compound, system, method, remark, harmonic vibrational wavenumber ν̃ [1/cm]
"SiO2(101) (α-cristobalite, 4.9 single silanols/nm²)", "gain peak (mostly the antisymmetric N-H stretch of NH2 bonded to Hf) in the infrared difference spectrum (after less before, reacting groups only, field normal to the surface, 20 cm-1 line width) of the step O-HfI3* + NH3 → O-HfI2(NH2)* + HI (earlier: HfI4 binds at O-H and loses I as HI), cell area 1.6 nm²", r²SCAN+rVV10, such values missed their lab check in r2SCAN+rVV10; the product may have lower forms, 3563